formula & space group & method & remark & mixing enthalpy with respect to P4/mbm Ti$_2$PtSi$_2$ and P4/mbm Ti$_2$PtGe$_2$ [meV/atom] \\
\hline
orthorhombic Ti$_4$Pt$_2$SiGe$_3$ & Amm2, no. 38 & rev-vdW-DF2 & doubtful: it includes the strain energy of another functional's geometry & 1.587 \\
orthorhombic Ti$_2$PtSiGe & Pmc2$_1$, no. 26 & BLYP & doubtful: it includes the strain energy of another functional's geometry & -0.936 \\